According to RPBE//rev-vdW-DF2, the reaction Mo((CH3)3CN)2Cl2* → Mo((CH3)3CN)Cl2* + (CH3)3CN* on Mo(110) precovered with 11.4 O per nm² (1.75 nm² cell) (remark: the layer has a lower arrangement that the search missed; the layer rearranges into a higher form than its reference, and a lower one may exist) has an apparent activation energy relative to the gas-phase reactant of 2.93 eV.
At the optB88-vdW//rev-vdW-DF2 level, the reaction Ti(CH3)2Cp2* → Ti(cyclo[CCHCHCHCH])(CH3)2(Cp)* + H* on Si-terminated C54-TiSi2(111) precovered with 8.8 Si per nm² (supercell area of 1.82 nm²) (remark: the same calculation in rev-vdW-DF2 missed its lab check on clean surfaces' barriers; the search may have missed a lower arrangement of the layer) shows an apparent activation energy relative to the gas-phase reactant of 0.08 eV.
At the r²SCAN+rVV10//rev-vdW-DF2 level, the splitting of surface-bound CH₃CH(CH₃)OH into surface-bound CH₃C(CH₃)OH and H on the rhodium (111) surface already carrying 1.9 ethylcyclopentadienyl ligands per square nanometer (supercell area of 1.57 nm²) (remark: the same calculation in rev-vdW-DF2 missed its lab check on clean surfaces' barriers; any barrier to entering the layer is left out; the slab's lower magnetic state isn't used) shows an apparent activation energy relative to the gas-phase reactant of 0.04 eV.
At the optB88-vdW//rev-vdW-DF2 level, the dissociation of adsorbed CH₃OH to adsorbed CH₃O and H on Ru(0001) with 2.5 preadsorbed acetylacetonate ligands per nm² (1.59 nm² cell, acac: acetylacetonate) (remark: the same calculation in rev-vdW-DF2 missed its lab check on clean surfaces' barriers; any barrier to entering the layer is left out) shows an apparent activation energy relative to the gas-phase reactant of -0.11 eV.
At the RPBE//rev-vdW-DF2 level, Ir(CH₂CHCH₂)₃(ads) → Ir(CH₂CHCH₂)₂(CH₂CHCH)(ads) + H(ads) on the Ir(111) surface shows an apparent activation energy relative to the gas-phase reactant of 0.90 eV.